First-principles data

* AlMgYGeO6 (C2/c): an optimally tuned hybrid (PBE-based, with a spin-orbit correction) calculated excess of the least direct gap over the band gap, by the optimally tuned hybrid 0.00 eV